{"compound": "F on O's site in amorphous In-Ga oxide (In:Ga = 1:1)", "system": "at an O site originally bonded to Ga at 1.83 Å, In at 2.11 Å, In at 2.16 Å", "method": "DD-PBE0", "remark": "a learned potential made the glass; not checked against measurements; one site in one model; includes a lasting rearrangement of the glass", "charge-state transition level (+1/-1) under the CBM [eV]": -0.12}
{"compound": "hexafluoroacetylacetone (enol) adsorbed on AlN(0001), with NH2 on three in four of the top Al atoms and NH3 on the rest", "system": "coverage 1.00 per nm², intact", "method": "HSE06-D3//r²SCAN+rVV10", "remark": "not checked against measurements; the slab has an unscreened polarization field; at best metastable, as a reacted form is lower in r2SCAN+rVV10", "E_slab+ads − E_slab − E_ads,free [eV]": -0.56}
{"compound": "diffusion of the interstitial N along the Σ3 (111)[1-10] symmetric tilt grain boundary in CsCl-type RhAl", "method": "GGA-PBEsol", "remark": "not checked against measurements", "diffusion barrier along [1-10] [eV]": 0.51, "diffusion barrier along [11-2] [eV]": 0.51, "lowest-direction migration energy relative to bulk [eV]": 0.39, "migration barrier in the easiest direction minus the bulk's, plus the segregation energy [eV]": -0.88}
{"compound": "amorphous SiO2 with 4.1 OH per nm²", "system": "full inhibitor layer of (dimethylamino)dimethyl(3,3,3-trifluoropropyl)silane (bound by SiMe2(C2H4CF3)(NMe2) + H* → SiC5H10F3* + C2H7N), 1.45 nm² cell, 2.1 molecules per nm²", "method": "optB88-vdW//r²SCAN+rVV10", "remark": "r2SCAN+rVV10 missed its lab check on layers' densities and losses; one patch of a glass that a learned potential made; the slab has a lower form", "mean per-molecule reaction energy (ΔE) [eV]": -1.29, "ΔEr of re-attaching the weakest-held molecule [eV]": -1.40}